DFT results

Formula; Symmetry; System; Theory; Remark; Result
monoclinic HfO2; -; Al–Lu complex (Al_Hf–Lu_Hf), charge state -2; DFT-r2SCAN; such values missed their lab check, which had only other elements; "initial-state Hf 4f binding-energy shift from the perfect crystal (one atom 2.8 Å from the defect's centre) -0.70 eV; initial-state Hf 4f binding-energy shift from the perfect crystal (one atom 3.0 Å from the defect's centre) -0.46 eV"
YSi; Cmcm; interstitial O next to a vacancy of Y, in a hole beside the vacant site; r2SCAN + defect scattering theory; "not checked against measurements; probably only metastable against splitting into two defects"; "residual resistivity in the dilute limit (averaged over directions) 77.9 μΩ cm per at.%; residual resistivity in the dilute limit (along a) 136 μΩ cm per at.%; residual resistivity in the dilute limit (along b) 77.9 μΩ cm per at.%; residual resistivity in the dilute limit (along c) 20.0 μΩ cm per at.%"
Al8SbAs7; F-43m; Co on Al's site, an ordered alloy, on the 16e site with 3 As + 1 Sb neighbours at a mean 2.49 Å; r2SCAN with HSE06 band edges; "less sure for a partly filled d or f shell; this method missed its lab check"; "transition level above valence band (0/-1) 0.76 eV; transition level below conduction band (0/-1) 0.89 eV"
amorphous indium zinc oxide with an atomic In:Zn ratio of 5:1; -; "O atom (bonded to 4 In; 3.90 Å from the defect) at interstitial H (charge -1; as a hydroxyl; nearest metals In at 2.7 Å, In at 2.7 Å, In at 2.9 Å, In at 3.3 Å and In at 3.3 Å)"; LAK on r2SCAN geometries; "such values missed their lab check; a learned potential made the glass; metals trap two of the electrons, and in HSE06 such forms are almost never as stable as charge +1; includes a lasting rearrangement of the glass"; quadrupole coupling C_Q of ¹⁷O 1.86 MHz
TaCl5/TaSi2(10-12) (Si termination, CH3 precoverage 6.5 nm⁻²); -; lateral cell area: 1.53 nm²; rev-vdW-DF2; "this method missed its lab check on clean surfaces; the surface itself rearranges; the clean surface was searched harder than the layer; it binds differently on the clean surface"; change in adsorption energy from the clean surface (positive if weaker) 1.20 eV
a-InGaZnO4 terminated by OH at an areal density of 6.9 nm⁻²; -; "band of the O-H stretch of OH bonded to In and Zr (mixed with the O-H stretch of OH bonded to Ga; one mode per cell) at the reacting site after the step O-ZrCl3* + H2O → O-ZrCl2(OH)* + HCl (earlier: ZrCl4 binds at O-H and loses Cl as HCl), A_cell = 1.2 nm²"; rev-vdW-DF2; "one small patch, and a learned potential made the glass; other bonds also changed, which the equation doesn't show; the product may have lower forms"; mean length of the stretching bonds 0.972 Å
a-SiO2 with a surface fluorine concentration of 4.1 at./nm²; -; etch step (*O)3SiF + HF(g) + HF(g) → (*O)2SiF2 + *OH + HF(g) (HF breaking the Si-O back bond, with a second HF as the proton's relay), Si center, neighbors before reaction F (1.56 Å), O (1.61 Å), O (1.62 Å) and O (1.64 Å), scission of the 1.64 Å bond, 1.45 nm² cell; HSE06-D3(BJ)//r2SCAN+rVV10; "r2SCAN+rVV10 missed its lab check on barriers; one patch of a glass that a learned potential made; one site of one small amorphous model; the surface is metastable, as it has a lower form"; "activation barrier (from the adsorbed state) 0.99 eV; transition-state energy (relative to the separated reactants) 0.35 eV; reverse barrier (from the adsorbed products) 1.87 eV; overall barrier (largest rise from any state to a later one, desorption included) 0.99 eV"
second transition state in In-P bond breaking of In(OH)2(H2O)-PH2 (an InP cluster) by H3O⁺-driven acid hydrolysis in water; -; "1 further explicit water, etchant at 1 mol/L, hydrolysis; at this point: In-P breaks"; ωB97M-V/SMD//B3LYP-D4; -; "In-P Wiberg bond order (bond to the leaving group) 0.12; intrinsic atomic orbital charge on the central In 1.61 e; intrinsic atomic orbital charge on the leaving P 0.07 e"
hexagonal La2O3; P-3m1; Hf on La's site next to a vacancy of O, charge -2, spin 3/2, on the O site with 4 La at a mean 2.39 Å, about C3v symmetry, nucleus: O with 4 La at 2.35 to 2.48 Å, 5.89 Å from the atom with the most spin; r2SCAN on HSE06 geometries; "the ground state is unsure; in a test radical the isotropic part was over 25% off the all-electron value"; "isotropic ¹⁷O hyperfine coupling a -2.14 MHz; axial ¹⁷O hyperfine coupling b (A∥ = a + 2b) -0.21 MHz"
N at an O vacancy near the interface of a HfO2/SiO2 stack on Si(001); -; depth 0.1 Å into a-SiO2 above interface 1, the upper Si(001) face; HISS; "one site in one model; shallow levels aren't counted"; "stable charge with the Fermi level at the VBM of Si 1 e; stable charge with the Fermi level at the CBM of Si -1 e"
Co/Mo(2 ML)/Ta(110) (single adatom, pseudomorphic film); -; -; transition-state theory on PBEsol with r2SCAN+rVV10's prefactor; "not checked against measurements; the added element's arrangement is assumed"; "rate per path of hopping in the easiest direction (25 °C) 28000 s⁻¹; rate per path of hopping in the easiest direction (100 °C) 1.1e+06 s⁻¹; rate per path of hopping in the easiest direction (250 °C) 6.8e+07 s⁻¹; rate per path of hopping in the easiest direction (400 °C) 6.8e+08 s⁻¹"
aqueous cleavage of the Si-Si bond of Si(OH)F-Si on an edge of a ten-atom silicon cage capped with H, as on a (100) face (a cluster model of silicon), by HF with H3O⁺; -; 3 more waters included explicitly, 1 mol dm⁻³ etchant with its components already associated, proceeds associatively; ωB97M-V/C-PCM//B3LYP-D4; this method missed its lab check; "Gibbs energy of the reactant complex relative to the separated reactants (25 °C) 25.6 kJ/mol; Gibbs energy of the first transition state relative to the separated reactants (Si-F forms and H transfer, 25 °C) 60.3 kJ/mol; Gibbs energy of the first intermediate relative to the separated reactants (adduct, 25 °C) 41.0 kJ/mol; Gibbs energy of the second transition state relative to the separated reactants (Si-Si breaks and H transfer, 25 °C) 104.3 kJ/mol; Gibbs energy of the second intermediate relative to the separated reactants (with the bond broken and a new group on the center, 25 °C) 99.2 kJ/mol; Gibbs energy of the product complex relative to the separated reactants (25 °C) -77.9 kJ/mol"